{"formula": "orthorhombic Sn2In3Au3Pt2Zr5", "sg": "Imm2, no. 44", "xc": "HSEsol", "energy of formation [eV per atom]": -0.85}